We ran DFT (r2SCAN) on HfVRh$_{6}$ [P4/mmm] and found that its CIE L* is 87, its CIELAB a* is -1, its b* value is 4 and its CIELAB chroma C* is 4. We ran DFT (r2SCAN) on CaLa$_{2}$Ag$_{6}$ [P6/mmm] and found that its CIE L* is 83, its CIELAB a* is -1, its b* value is 12 and its CIELAB chroma C* is 12.